Calculated properties

Calculations on Sc3In2N5 (R-3m) with PBE yield a hole effective mass m<sub>h</sub>* harmonically averaged over directions of 0.410 mₑ.